[DFT (r2SCAN)] OsAlBiO6 (space group P312): unsigned on-site spin magnetic moment (Os, w/ SOC) = 0.76 μB
[DFT (r2SCAN)] Y5P4Te (space group Immm): C_abs/V of a small sphere in water (400–700 nm) = 9.7 μm²/μm³, C_abs/V of a small sphere in water (700–1350 nm) = 9.0 μm²/μm³
[r2SCAN+rVV10] BaLaSe2F (space group P4/nmm): Pugh's ductility index (B/G) = 4.14, P-wave velocity V_P = 3.53 km s⁻¹, S-wave velocity V_S = 1.51 km s⁻¹, Debye velocity = 1.71 km s⁻¹, θ_Debye = 167 K, glass limit of κ_lat = 0.39 W/m·K
[DFT (r2SCAN)] OsHf2H2 (space group I4/mmm): CIELAB lightness L* = 72, colour parameter a* = -1, CIELAB b* = 1, chroma (C*_ab) = 2
[DFT (r2SCAN)] PtIr2Ni (space group I-4m2): unscreened plasma energy of the conduction electrons = 5.65 eV, minimum unscreened plasma energy over polarizations = 3.68 eV, plasmonic figure of merit −ε′/ε″ at 633 nm = 0.54, solar absorptance at zero transmittance = 24 %, VLT (10 nm film) = 9 %, energy width ΔE of the hyperbolic window = 0.00 eV
[r2SCAN+SOC] AlCs6As3 (space group P21/m): spin splitting of the valence band = 0.00 meV, coefficient α of the SOC-induced valence-band spin splitting = 0.00 eV Å, spin-splitting energy ΔE (CB) = 0.00 meV, linear spin-splitting coefficient of the conduction band = 0.00 eV Å
[DFT (r2SCAN)] Al2Mg3 (space group Cmmm): C_abs/V of a small sphere in water (400–700 nm) = 5.7 μm²/μm³, C_abs/V of a small sphere in water (700–1350 nm) = 1.2 μm²/μm³
[DFT (r2SCAN)] Hf4IrPt3 (space group Pmm2): density of states at the Fermi level with spin-orbit coupling = 0.58 per eV per atom, cohesive energy with SOC = 6.91 eV atom⁻¹